| Compound | Functional | Modulus of rigidity (G) [GPa] | Young's modulus [GPa] |
|---|---|---|---|
| pyroxene CaMnGe2O6 | r²SCAN | 47 | 123 |